formula & case & theory & remark & result \\
\hline
the aqueous cleavage of the W-O bond of WO2(OH)-OWO2OH (a cluster model of WO3) by two HF & 3 further explicit waters, etchant at 1 mol/L, its parts already together, a path on which the metal first binds the new group & LC-ωPBE-D3(BJ)/SMD//B3LYP-D4 & this method missed its lab check; includes the metal's uptake of water; the metal may hold too few waters; forms with a further bridge, which can be much lower, were left out & ΔG of the reactant complex vs. separated reactants (25 °C) -12.8 kJ/mol; first transition-state free energy with respect to infinitely separated reactants (tungsten–fluorine bond formation and hydrogen transfer, 25 °C) -6.9 kJ/mol; ΔG(INT1) at 25 °C relative to separated reactants (scissile bond intact, incoming non-water ligand coordinated to the metal) -60.0 kJ/mol; free energy of the hydrogen-transfer transition state TS2 with respect to the isolated reactants at 25 °C -23.0 kJ/mol; Gibbs free energy of the second intermediate (bond intact, new non-water ligand on the metal) relative to the separated reactants at 25 °C -34.4 kJ/mol; ΔG(separated reactants → W-O cleavage TS3) at 25 °C -8.3 kJ/mol \\
aqueous cleavage of the Ge-Ge bond of GeH-Ge at a corner of a ten-atom cage cut from germanium and capped with H, as on a (111) face (a cluster model of germanium) by water & in neat water with 3 additional explicit waters, direct route without adduct formation & r2SCAN-D4/SMD//B3LYP-D4 & this method missed its lab check & ΔG of the reactant complex vs. separated reactants (25 °C) 15.1 kJ/mol; G(intermediate) − G(separated reactants) at 25 °C (bond broken, new group on the center) 147.9 kJ/mol; free energy of the hydrogen-transfer transition state TS2 with respect to the isolated reactants at 25 °C 142.3 kJ/mol; G(product complex) − G(separated reactants) at 25 °C 51.7 kJ/mol \\
aqueous cleavage of the Si-C bond of Si(OH)3-CF3 (a cluster model of a low-k film, as made or after a plasma) by acid hydrolysis with H3O⁺ & 1 M etchant, 3 more waters treated explicitly, associative channel & r2SCAN-D4/SMD//B3LYP-D4 & this method missed its lab check; probably too high, as the hydronium must stay beside the bond & ΔG of the reactant complex vs. separated reactants (25 °C) 25.6 kJ/mol; first transition-state free energy with respect to infinitely separated reactants (silicon–oxygen bond formation and hydrogen transfer, 25 °C) 97.6 kJ/mol; relative Gibbs energy of the intermediate adduct (25 °C, separated reactants taken as zero) 78.2 kJ/mol; Gibbs free energy of TS2 (Si–C bond cleavage with 2 H transfers) relative to the separated reactants at 25 °C 144.6 kJ/mol; G(product complex) − G(separated reactants) at 25 °C -75.3 kJ/mol \\
HO2⁻-mediated Ge–Ge bond oxidation of the Ge model cluster GeH2(GeH3)–GeH3 in water & oxidation by a one-step mechanism, 1 mol dm⁻³ etchant, 4 explicit water molecules added & ωB97M-V/C-PCM//B3LYP-D4 & this method missed its lab check & ΔG of the reactant complex vs. separated reactants (25 °C) 24.5 kJ/mol; G(product complex) − G(separated reactants) at 25 °C -321.1 kJ/mol \\
aqueous Si-H bond oxidation with AcOOH as the oxidant in the SiH(GeH3)(OH)-H cluster used to model SiGe & 1 M etchant, +3 explicit H2O, multi-step oxidation & LC-ωPBE-D3(BJ)/SMD//B3LYP-D4 & this method missed its lab check & ΔG of the reactant complex vs. separated reactants (25 °C) 16.4 kJ/mol; free-energy difference at 25 °C (first intermediate, an adduct, minus separated reactants) 68.4 kJ/mol; relative Gibbs energy of the adduct INT2 (25 °C, separated reactants as zero) 35.1 kJ/mol; Gibbs energy of the third transition state relative to the separated reactants (H-O forms, Si-H breaks, O-O breaks and 3 H transfers, 25 °C) 123.4 kJ/mol; G(product complex) − G(separated reactants) at 25 °C -433.4 kJ/mol \\
HF2⁻ attack on a Ga(OH)F(H2O)-NHGa(OH)2(H2O) cluster representing GaN with Ga–N bond rupture in aqueous medium & 3 additional explicit water molecules, 1 M etchant, pathway in which the metal first binds the incoming group & ωB97M-V/C-PCM//B3LYP-D4 & this method missed its lab check; includes the metal's uptake of water; the metal may hold too few waters; forms with a further bridge, which can be much lower, were left out & ΔG of the reactant complex vs. separated reactants (25 °C) -0.2 kJ/mol; free energy of the Ga–F bond-forming transition state TS1 relative to the isolated reactants at 25 °C 10.1 kJ/mol; ΔG(INT1) at 25 °C relative to separated reactants (scissile bond intact, incoming non-water ligand coordinated to the metal) -39.9 kJ/mol; relative free energy of TS2 at 25 °C (Ga-F bond formation, separated reactants taken as zero) -10.2 kJ/mol; Gibbs free energy of the second intermediate (bond intact, new non-water ligand on the metal) relative to the separated reactants at 25 °C -47.5 kJ/mol; Gibbs free energy of TS3 (Ga-N bond cleavage and H transfer) relative to the separated reactants at 25 °C 17.5 kJ/mol \\
aqueous Ge-Si scission with HF as the etching species (Ge(SiH3)(OH)2-SiH3 cluster for SiGe) & reactants plus 4 explicit H2O, etchant conc. 1 M, direct non-adduct route & PBE0-D3(BJ)/SMD//B3LYP-D4 & this method missed its lab check & ΔG of the reactant complex vs. separated reactants (25 °C) 15.5 kJ/mol; ΔG(TS1) vs. separated reactants (Ge-F forms, Ge-Si breaks, 25 °C) 144.9 kJ/mol; G(intermediate) − G(separated reactants) at 25 °C (bond broken, new group on the center) 140.5 kJ/mol; Gibbs energy ΔG at 25 °C of transition state 2 (2 hydrogen transfers) referenced to infinitely separated reactants 140.9 kJ/mol; G(product complex) − G(separated reactants) at 25 °C -0.9 kJ/mol \\
Ta–O bond cleavage in TaO(OH)2-OTaO(OH)2 (a cluster model of Ta2O5) by F⁻ in aqueous solution & +1 explicit H₂O, etchant 1 mol/L, metal coordinates the incoming group first & ωB97M-V/SMD//B3LYP-D4 & this method missed its lab check; includes the metal's uptake of water; the metal may hold too few waters; with so few waters the separated reactants lie too high, so the etchant seems too reactive; forms with a further bridge, which can be much lower, were left out & ΔG of the reactant complex vs. separated reactants (25 °C) -42.0 kJ/mol; ΔG of the intermediate vs. separated reactants (bond intact, new ligand other than H2O on the metal, 25 °C) -103.5 kJ/mol; Gibbs energy at 25 °C of the second transition state, where the tantalum–oxygen bond breaks, referenced to infinitely separated reactants -56.6 kJ/mol; G(product complex) − G(separated reactants) at 25 °C -59.0 kJ/mol \\
aqueous Si-Ge scission with HF as the etching species (Si(GeH3)(OH)F-GeH3 cluster for SiGe) & 1 M etchant, 3 more waters treated explicitly, associative channel & ωB97M-V/C-PCM//B3LYP-D4 & this method missed its lab check & ΔG of the reactant complex vs. separated reactants (25 °C) 27.6 kJ/mol; ΔG_TS1 vs. isolated reactants (Si–F bond making plus 2 H transfers, T = 25 °C) 44.4 kJ/mol; free-energy difference at 25 °C (first intermediate, an adduct, minus separated reactants) 34.3 kJ/mol; Gibbs energy at 25 °C of the second transition state, where the silicon–germanium bond breaks, referenced to infinitely separated reactants 64.5 kJ/mol; free energy of intermediate 2, with the bond cleaved and a new group on the centre, relative to the isolated reactants at 25 °C 53.6 kJ/mol; G(product complex) − G(separated reactants) at 25 °C -91.1 kJ/mol \\
Si(OH)2F–GeH3 + H2O (aqueous Si–Ge cleavage, SiGe cluster model) & associative mechanism, in pure water, 3 extra water molecules treated explicitly & PBE0-D3(BJ)/SMD//B3LYP-D4 & this method missed its lab check & ΔG of the reactant complex vs. separated reactants (25 °C) 4.1 kJ/mol; ΔG_TS1 vs. isolated reactants (Si–O bond making plus 2 H transfers, T = 25 °C) 57.9 kJ/mol; free-energy difference at 25 °C (first intermediate, an adduct, minus separated reactants) 47.1 kJ/mol; Gibbs energy at 25 °C of the second transition state, where the silicon–germanium bond breaks, referenced to infinitely separated reactants 68.4 kJ/mol; free energy of intermediate 2, with the bond cleaved and a new group on the centre, relative to the isolated reactants at 25 °C 39.9 kJ/mol; ΔG(TS3, H transfer) vs. separated reactants at 25 °C 42.8 kJ/mol \\
aqueous peracetic acid–HF oxidation of the Ge–H bond of GeH2(SiH3)–H as a molecular model of SiGe & one-step oxidation mechanism, with 3 additional explicit waters, etchant as a preformed complex at 1 M & ωB97M-V/SMD//B3LYP-D4 & this method missed its lab check & ΔG of the reactant complex vs. separated reactants (25 °C) 26.1 kJ/mol; G(product complex) − G(separated reactants) at 25 °C -347.2 kJ/mol \\
Ti–O bond cleavage in TiF3-OTi(OH)3 (a cluster model of TiO2) by F⁻ in aqueous solution & 3 additional explicit water molecules, 1 M etchant, pathway in which the metal first binds the incoming group & LC-ωPBE-D3(BJ)/SMD//B3LYP-D4 & this method missed its lab check; includes the metal's uptake of water; the metal may hold too few waters; forms with a further bridge, which can be much lower, were left out & ΔG of the reactant complex vs. separated reactants (25 °C) -23.6 kJ/mol; first transition-state free energy with respect to infinitely separated reactants (titanium–fluorine bond formation and hydrogen transfer, 25 °C) 1.3 kJ/mol; Gibbs free energy of the second intermediate (bond intact, new non-water ligand on the metal) relative to the separated reactants at 25 °C -41.3 kJ/mol \\
aqueous Zr-O scission with HCl as the etching species (Zr(OH)F2-OZr(OH)3 cluster for ZrO2) & 1 M pre-complexed etchant, +3 explicit H2O, new metal-ligand bond forms first & ωB97M-V/C-PCM//B3LYP-D4 & this method missed its lab check; includes the metal's uptake of water; the metal may hold too few waters; forms with a further bridge, which can be much lower, were left out & ΔG of the reactant complex vs. separated reactants (25 °C) -144.7 kJ/mol; free energy of the Zr–Cl bond-forming transition state TS1 relative to the isolated reactants at 25 °C -123.3 kJ/mol; ΔG of the intermediate vs. separated reactants (bond intact, new ligand other than H2O on the metal, 25 °C) -187.1 kJ/mol; Gibbs energy at 25 °C of the second transition state, where the zirconium–oxygen bond breaks, referenced to infinitely separated reactants -125.4 kJ/mol; G(product complex) − G(separated reactants) at 25 °C -144.9 kJ/mol \\
F⁻ attack on SiH2(OH)-H in water with cleavage of the Si–H bond & 1 M etchant, 3 more waters treated explicitly, associative channel & LC-ωPBE-D3(BJ)/SMD//B3LYP-D4 & this method missed its lab check & ΔG of the reactant complex vs. separated reactants (25 °C) 22.2 kJ/mol; free energy of the Si–F bond-forming transition state TS1 relative to the isolated reactants at 25 °C 49.8 kJ/mol; free-energy difference at 25 °C (first intermediate, an adduct, minus separated reactants) 36.1 kJ/mol; free energy of intermediate 2, with the bond cleaved and a new group on the centre, relative to the isolated reactants at 25 °C 90.3 kJ/mol; ΔG(TS3, H transfer) vs. separated reactants at 25 °C 98.1 kJ/mol; G(product complex) − G(separated reactants) at 25 °C -36.6 kJ/mol \\
the aqueous oxidation of the Si-H bond of Si(SiH3)2(OH)-H (a cluster model of silicon) by H2O2 with HF & 3 further explicit waters, etchant at 1 mol/L, its parts already together, multistep oxidation & ωB97M-V/C-PCM//B3LYP-D4 & this method missed its lab check & ΔG of the reactant complex vs. separated reactants (25 °C) 20.8 kJ/mol; relative Gibbs energy of the intermediate adduct (25 °C, separated reactants taken as zero) 71.8 kJ/mol; G(TS2) − G(separated reactants), H–O forming, Si–H breaking, O–O breaking, 3 H transfers, 25 °C 121.1 kJ/mol; G(product complex) − G(separated reactants) at 25 °C -423.8 kJ/mol \\
the aqueous cleavage of the Si-F bond of Si(SiH3)3-F (a cluster model of silicon after a halogen's etch) by acid hydrolysis with H3O⁺ & 4 further explicit waters, etchant at 1 mol/L, associative path & r2SCAN-D4/SMD//B3LYP-D4 & this method missed its lab check; probably too high, as the hydronium must stay beside the bond & ΔG of the reactant complex vs. separated reactants (25 °C) 30.5 kJ/mol; relative Gibbs energy of the intermediate adduct (25 °C, separated reactants taken as zero) 72.1 kJ/mol; G(product complex) − G(separated reactants) at 25 °C 41.5 kJ/mol \\
aqueous In-N scission with H3PO4 as the etching species (In(OH)F(H2O)-NHIn(OH)2(H2O) cluster for InN) & 3 additional explicit water molecules, 1 M etchant, pathway in which the metal first binds the incoming group & LC-ωPBE-D3(BJ)/SMD//B3LYP-D4 & this method missed its lab check; includes the metal's uptake of water; the metal may hold too few waters; forms with a further bridge, which can be much lower, were left out & ΔG of the reactant complex vs. separated reactants (25 °C) -76.9 kJ/mol; free energy of the In–O bond-forming transition state TS1 relative to the isolated reactants at 25 °C -51.7 kJ/mol; ΔG of the intermediate vs. separated reactants (bond intact, new ligand other than H2O on the metal, 25 °C) -91.7 kJ/mol; G(TS2) − G(separated reactants) for In–N bond breaking with H transfer at 25 °C -15.9 kJ/mol; G(product complex) − G(separated reactants) at 25 °C -113.2 kJ/mol \\
Ge–Si bond-breaking reaction in the etching of SiGe by aqueous HF2⁻ with NH4⁺, modeled by the Ge(SiH3)3-SiH3 cluster & direct mechanism with no adduct intermediate, 3 additional explicit waters, preformed etchant complex at 1 mol/L & LC-ωPBE-D3(BJ)/SMD//B3LYP-D4 & this method missed its lab check & ΔG of the reactant complex vs. separated reactants (25 °C) 27.0 kJ/mol; Gibbs energy of the transition state relative to the separated reactants (Ge-F forms, Si-F forms, Ge-Si breaks and H transfer, 25 °C) 196.4 kJ/mol; G(product complex) − G(separated reactants) at 25 °C 45.0 kJ/mol \\
aqueous reaction GeF3-OSi(OH)3 + F⁻ (Ge–O cleavage, Ge silicate cluster model) & 1 M etchant, 3 more waters treated explicitly, associative channel & LC-ωPBE-D3(BJ)/SMD//B3LYP-D4 & this method missed its lab check & ΔG of the reactant complex vs. separated reactants (25 °C) 17.3 kJ/mol; free-energy difference at 25 °C (first intermediate, an adduct, minus separated reactants) -68.1 kJ/mol; relative free energy of TS2 at 25 °C (Ge-O bond formation, separated reactants taken as zero) -47.7 kJ/mol; relative Gibbs energy of the adduct INT2 (25 °C, separated reactants as zero) -80.0 kJ/mol; ΔG‡ of TS3 (step with 2 H transfers) with respect to the separated reactants at 25 °C -48.1 kJ/mol; Gibbs energy of the third reaction intermediate (adduct) minus the summed Gibbs energies of the individual reactants at 25 °C -60.4 kJ/mol \\
H3O⁺-mediated Ge–Se bond hydrolysis in GeH2(OH)–SeGeH3 (GeSe cluster model) in aqueous solution & 1 M etchant, 3 more waters treated explicitly, associative channel & ωB97M-V/SMD//B3LYP-D4 & this method missed its lab check; probably too high, as the hydronium must stay beside the bond & ΔG of the reactant complex vs. separated reactants (25 °C) 25.8 kJ/mol; TS1 free energy relative to the separate reactants at 25 °C (4 H transfers) 99.7 kJ/mol; G(INT1) − G(separated reactants) at 25 °C with the bond intact 93.5 kJ/mol; relative Gibbs energy of the adduct INT2 (25 °C, separated reactants as zero) 76.2 kJ/mol; G(product complex) − G(separated reactants) at 25 °C 55.5 kJ/mol \\
cleavage of the Ge–Ge bond in GeH2(GeH3)-GeH3 (Ge cluster model) by HF in aqueous solution & no extra explicit waters, [etchant] = 1 mol/L, direct path with no adduct formed & LC-ωPBE-D3(BJ)/SMD//B3LYP-D4 & this method missed its lab check & ΔG of the reactant complex vs. separated reactants (25 °C) 22.4 kJ/mol; ΔG(TS) relative to separated reactants (Ge–F formation, Ge–Ge scission, H transfer, 25 °C) 195.8 kJ/mol; G(product complex) − G(separated reactants) at 25 °C 3.2 kJ/mol \\
OH⁻ attack on a SnF3-OSn(OH)3 cluster representing SnO2 with Sn–O bond rupture in aqueous medium & 3 extra explicit H2O, [etchant] = 1 M, hydrolysis pathway & ωB97M-V/C-PCM//B3LYP-D4 & this method missed its lab check; includes the metal's uptake of water; the metal may hold too few waters; forms with a further bridge, which can be much lower, were left out & ΔG of the reactant complex vs. separated reactants (25 °C) -279.1 kJ/mol; Gibbs free energy of activation for Sn–O bond cleavage at 25 °C relative to the separated reactants -202.5 kJ/mol; G(product complex) − G(separated reactants) at 25 °C -233.6 kJ/mol \\
AcOH-assisted H₂O cleavage of the Si-N bond of SiF3-N(SiH3)2 in water (Si₃N₄ cluster model) & 1 M etchant, 3 more waters treated explicitly, associative channel & r2SCAN-D4/SMD//B3LYP-D4 & this method missed its lab check & ΔG of the reactant complex vs. separated reactants (25 °C) 26.5 kJ/mol; free energy of the Si–O bond-forming transition state TS1 relative to the isolated reactants at 25 °C 35.8 kJ/mol; free-energy difference at 25 °C (first intermediate, an adduct, minus separated reactants) -1.0 kJ/mol; relative Gibbs energy of the adduct INT2 (25 °C, separated reactants as zero) 1.0 kJ/mol; ΔG(TS3, H transfer) vs. separated reactants at 25 °C 15.0 kJ/mol; Gibbs energy of the third reaction intermediate (adduct) minus the summed Gibbs energies of the individual reactants at 25 °C 4.7 kJ/mol \\
H3O⁺-mediated Ga–N bond hydrolysis in Ga(OH)2(H2O)–NH2 (GaN cluster model) in aqueous solution & 3 extra explicit H2O, [etchant] = 1 M, hydrolysis pathway & r2SCAN-D4/SMD//B3LYP-D4 & this method missed its lab check; includes the metal's uptake of water; the metal may hold too few waters & ΔG of the reactant complex vs. separated reactants (25 °C) -15.8 kJ/mol \\